At the ωB97M-V/SMD//B3LYP-D4 level, the intermediate in the aqueous cleavage of the Al-N bond of AlCl2(H2O)-NHAl(OH)2(H2O) (a cluster model of AlN) by HF (3 further explicit waters, etchant at 1 mol/L, a path on which the metal first binds the new group; at this point: with the bond whole and a new group other than water on the metal) shows a WBI(Al–N_leaving) of 0.43, an IAO partial charge of the central Al of 1.24 e, a partial charge on the leaving nitrogen from intrinsic atomic orbital analysis of -1.03 e and a bond order (Wiberg) of the new Al–F linkage of 0.43.